Formula; Symmetry; Method; Remark; Result
Ba2FeInO6; Fm-3m; PBEsol+DMFT; not the ground state; "largest persistent d-electron local moment in the paramagnet 2.972 μB; largest instantaneous d-electron local moment 3.224 μB"
TiIn3N4; Pm; PBEsol+DMFT; -; "largest persistent d-electron local moment in the paramagnet 0.170 μB; largest instantaneous d-electron local moment 1.316 μB; ratio of the quasiparticle effective mass to the band mass 1.150"
tetragonal Nb4N3; -; PBEsol+DMFT; -; "largest persistent d-electron local moment in the paramagnet 0.072 μB; largest instantaneous d-electron local moment 1.631 μB; ratio of the quasiparticle effective mass to the band mass 1.100"
CoB; P63/mmc; PBEsol+DMFT; -; "largest persistent d-electron local moment in the paramagnet 0.050 μB; largest instantaneous d-electron local moment 1.398 μB; ratio of the quasiparticle effective mass to the band mass 1.222"
MnHfF6; Fm-3m; PBEsol+DMFT; -; "largest persistent d-electron local moment in the paramagnet 4.918 μB; largest instantaneous d-electron local moment 4.926 μB"
MoN; P63/mmc; PBEsol+DMFT; -; "largest persistent d-electron local moment in the paramagnet 0.064 μB; largest instantaneous d-electron local moment 1.669 μB; ratio of the quasiparticle effective mass to the band mass 1.111"
TiW2N3; R32; PBEsol+DMFT; -; "largest persistent d-electron local moment in the paramagnet 0.047 μB; largest instantaneous d-electron local moment 1.442 μB; ratio of the quasiparticle effective mass to the band mass 1.034"
Ta2W4Ti; R-3m; PBEsol+DMFT; -; "largest persistent d-electron local moment in the paramagnet 0.241 μB; largest instantaneous d-electron local moment 1.608 μB; ratio of the quasiparticle effective mass to the band mass 1.066"